First-principles data

## amorphous Si oxynitride with 58% N
r²SCAN+rVV10 results
remark: a learned potential made the glass
mass density ρ$_m$: 2.834 g cm⁻³
elastic modulus: 182 GPa
average cation coordination number: 4.02
bond length (mean): 1.701 Å
ΔE$_f$: -1.74 eV per atom

## Co$_{54}$Fe$_{26}$Ta$_5$B$_{15}$ metallic glass (at.%)
r2SCAN meta-GGA results
remark: a learned potential made the glass
mass density ρ$_m$: 8.870 g cm⁻³
mean number of nearest neighbours: 12.4
bond length (mean): 2.483 Å
ΔE$_f$: 0.0144 eV per atom

## a-Ge$_{47}$Te$_{43}$S$_{10}$ (at.%)
r²SCAN+rVV10 results
remark: a learned potential made the glass
mass density ρ$_m$: 5.279 g cm⁻³
elastic modulus: 30.2 GPa
mean number of nearest neighbours: 2.95
bond length (mean): 2.654 Å
ΔE$_f$: 0.0171 eV per atom

## amorphous Ta77Ti23 oxide
r²SCAN+rVV10 results
remark: a learned potential made the glass
mass density ρ$_m$: 6.891 g cm⁻³
elastic modulus: 97.3 GPa
average cation coordination number: 5.66
bond length (mean): 1.952 Å
ΔE$_f$: -3.08 eV per atom

## a-Ge$_{35}$Sb$_{32}$S$_{33}$ (at.%)
r²SCAN+rVV10 results
remark: a learned potential made the glass
mass density ρ$_m$: 4.644 g cm⁻³
elastic modulus: 36.4 GPa
mean number of nearest neighbours: 3.06
bond length (mean): 2.533 Å
ΔE$_f$: -0.0494 eV per atom

## amorphous Zn50Si30Ge20 oxide
r²SCAN+rVV10 results
remark: a learned potential made the glass
mass density ρ$_m$: 4.052 g cm⁻³
elastic modulus: 66.5 GPa
average cation coordination number: 4.11
bond length (mean): 1.833 Å
ΔE$_f$: -2.10 eV per atom

## Fe$_{69}$Ga$_{19}$P$_{12}$ metallic glass (at.%)
r2SCAN meta-GGA results
remark: a learned potential made the glass
mass density ρ$_m$: 7.385 g cm⁻³
mean number of nearest neighbours: 12.0
bond length (mean): 2.588 Å
ΔE$_f$: -0.0720 eV per atom

## a-(Ta$_2$O$_5$)$_{0.274}$(TiO$_2$)$_{0.369}$(HfO$_2$)$_{0.293}$(ZrO$_2$)$_{0.064}$
r²SCAN+rVV10 results
remark: a learned potential made the glass
mass density ρ$_m$: 7.020 g cm⁻³
elastic modulus: 105 GPa
average cation coordination number: 5.81
bond length (mean): 2.002 Å
ΔE$_f$: -3.28 eV per atom

## a-(ZnO)$_{0.628}$(WO$_3$)$_{0.209}$(SnO$_2$)$_{0.115}$(In$_2$O$_3$)$_{0.047}$
r²SCAN+rVV10 results
remark: a learned potential made the glass
mass density ρ$_m$: 6.249 g cm⁻³
elastic modulus: 86.9 GPa
average cation coordination number: 4.82
bond length (mean): 1.992 Å
ΔE$_f$: -1.83 eV per atom

## Co$_{50}$Fe$_{40}$B$_{10}$ metallic glass (at.%)
r2SCAN meta-GGA results
remark: a learned potential made the glass
mass density ρ$_m$: 8.107 g cm⁻³
mean number of nearest neighbours: 12.5
bond length (mean): 2.498 Å
ΔE$_f$: 0.0457 eV per atom

## a-Ge$_{40}$Te$_{10}$S$_{50}$ (at.%)
r²SCAN+rVV10 results
remark: a learned potential made the glass
mass density ρ$_m$: 3.558 g cm⁻³
elastic modulus: 24.2 GPa
mean number of nearest neighbours: 2.76
bond length (mean): 2.345 Å
ΔE$_f$: -0.188 eV per atom

## amorphous Si59La21B15Zr5 oxynitride with 40% N
r²SCAN+rVV10 results
remark: a learned potential made the glass
mass density ρ$_m$: 3.734 g cm⁻³
elastic modulus: 95.9 GPa
average cation coordination number: 4.52
bond length (mean): 1.963 Å
ΔE$_f$: -2.33 eV per atom

## a-(ZnO)$_{0.557}$(GeO$_2$)$_{0.309}$(SiO$_2$)$_{0.103}$(Ga$_2$O$_3$)$_{0.031}$
r²SCAN+rVV10 results
remark: a learned potential made the glass
mass density ρ$_m$: 4.731 g cm⁻³
elastic modulus: 80.0 GPa
average cation coordination number: 4.35
bond length (mean): 1.890 Å
ΔE$_f$: -1.84 eV per atom

## amorphous Sb45P15As10Te30
r²SCAN+rVV10 results
remark: a learned potential made the glass
mass density ρ$_m$: 5.648 g cm⁻³
elastic modulus: 27.7 GPa
mean number of nearest neighbours: 2.83
bond length (mean): 2.753 Å
ΔE$_f$: 0.0770 eV per atom

## a-Si$_{21}$Te$_{79}$ (at.%)
r²SCAN+rVV10 results
remark: a learned potential made the glass
mass density ρ$_m$: 4.901 g cm⁻³
elastic modulus: 17.5 GPa
mean number of nearest neighbours: 2.50
bond length (mean): 2.633 Å
ΔE$_f$: 0.0474 eV per atom

## a-Ta$_{0.45}$Si$_{0.35}$La$_{0.2}$O$_{1.199}$N$_{0.618}$
a learned potential results
ρ$_{mass}$: 6.123 g cm⁻³
number density: 70.70 atoms/nm³
average cation coordination number: 5.335

## amorphous Si77B23 oxynitride with 48% N
r²SCAN+rVV10 results
remark: a learned potential made the glass
mass density ρ$_m$: 2.485 g cm⁻³
elastic modulus: 129 GPa
average cation coordination number: 3.72
bond length (mean): 1.642 Å
ΔE$_f$: -1.85 eV per atom

## Fe$_{60}$Co$_{24}$B$_{16}$ metallic glass (at.%)
r2SCAN meta-GGA results
remark: a learned potential made the glass
mass density ρ$_m$: 7.685 g cm⁻³
mean number of nearest neighbours: 12.3
bond length (mean): 2.480 Å
ΔE$_f$: 0.0264 eV per atom

## a-Si$_{20}$As$_{24}$Se$_{56}$ (at.%)
a learned potential results
ρ$_{mass}$: 3.507 g cm⁻³
number density: 31.14 atoms/nm³
mean number of nearest neighbours per atom: 2.643

## amorphous Ga17Se83
r²SCAN+rVV10 results
remark: a learned potential made the glass
mass density ρ$_m$: 4.444 g cm⁻³
elastic modulus: 18.0 GPa
mean number of nearest neighbours: 2.48
bond length (mean): 2.397 Å
ΔE$_f$: -0.187 eV per atom

## Co$_{80}$B$_{20}$ metallic glass (at.%)
r2SCAN meta-GGA results
remark: a learned potential made the glass
mass density ρ$_m$: 8.385 g cm⁻³
mean number of nearest neighbours: 12.1
bond length (mean): 2.394 Å
ΔE$_f$: 0.0409 eV per atom

## amorphous Ta95Ge5 oxide
r²SCAN+rVV10 results
remark: a learned potential made the glass
mass density ρ$_m$: 7.176 g cm⁻³
elastic modulus: 90.4 GPa
average cation coordination number: 5.52
bond length (mean): 1.942 Å
ΔE$_f$: -2.96 eV per atom

## a-(SiO$_2$)$_{0.883}$(Al$_2$O$_3$)$_{0.073}$(P$_2$O$_5$)$_{0.045}$
r²SCAN+rVV10 results
remark: a learned potential made the glass
mass density ρ$_m$: 2.331 g cm⁻³
elastic modulus: 71.6 GPa
average cation coordination number: 4.00
bond length (mean): 1.629 Å
ΔE$_f$: -2.93 eV per atom

## amorphous Ga25Ge15Se60
r²SCAN+rVV10 results
remark: a learned potential made the glass
mass density ρ$_m$: 4.626 g cm⁻³
elastic modulus: 30.8 GPa
mean number of nearest neighbours: 3.02
bond length (mean): 2.439 Å
ΔE$_f$: -0.450 eV per atom

## a-Ni$_{50}$W$_{10}$B$_{40}$ (at.%)
r2SCAN meta-GGA results
remark: a learned potential made the glass
mass density ρ$_m$: 9.367 g cm⁻³
mean number of nearest neighbours: 11.3
bond length (mean): 2.322 Å
ΔE$_f$: -0.109 eV per atom

## a-Sb$_{50}$Se$_{27}$S$_{23}$ (at.%)
r²SCAN+rVV10 results
remark: a learned potential made the glass
mass density ρ$_m$: 5.009 g cm⁻³
elastic modulus: 21.9 GPa
mean number of nearest neighbours: 2.59
bond length (mean): 2.641 Å
ΔE$_f$: -0.133 eV per atom

## amorphous Ge25Si20In11Se44
r²SCAN+rVV10 results
remark: a learned potential made the glass
mass density ρ$_m$: 4.503 g cm⁻³
elastic modulus: 36.0 GPa
mean number of nearest neighbours: 3.13
bond length (mean): 2.479 Å
ΔE$_f$: -0.211 eV per atom

## a-(Ta$_2$O$_5$)$_{0.45}$(Bi$_2$O$_3$)$_{0.351}$(TiO$_2$)$_{0.198}$
r²SCAN+rVV10 results
remark: a learned potential made the glass
mass density ρ$_m$: 8.018 g cm⁻³
elastic modulus: 75.8 GPa
average cation coordination number: 5.78
bond length (mean): 2.123 Å
ΔE$_f$: -2.54 eV per atom

## Co$_{44}$Fe$_{20}$Ni$_{15}$P$_{21}$ metallic glass (at.%)
r2SCAN meta-GGA results
remark: a learned potential made the glass
mass density ρ$_m$: 7.784 g cm⁻³
mean number of nearest neighbours: 11.9
bond length (mean): 2.495 Å
ΔE$_f$: -0.151 eV per atom

## amorphous Ge38In16Te34Se12
r²SCAN+rVV10 results
remark: a learned potential made the glass
mass density ρ$_m$: 5.578 g cm⁻³
elastic modulus: 33.7 GPa
mean number of nearest neighbours: 3.28
bond length (mean): 2.709 Å
ΔE$_f$: -0.0896 eV per atom

## a-Ga$_{20}$Ge$_{20}$Sb$_{30}$S$_{30}$ (at.%)
r²SCAN+rVV10 results
remark: a learned potential made the glass
mass density ρ$_m$: 4.805 g cm⁻³
elastic modulus: 47.3 GPa
mean number of nearest neighbours: 3.33
bond length (mean): 2.534 Å
ΔE$_f$: -0.211 eV per atom

## a-Ge$_{50}$Si$_8$S$_{42}$ (at.%)
r²SCAN+rVV10 results
remark: a learned potential made the glass
mass density ρ$_m$: 3.657 g cm⁻³
elastic modulus: 43.1 GPa
mean number of nearest neighbours: 3.12
bond length (mean): 2.354 Å
ΔE$_f$: -0.181 eV per atom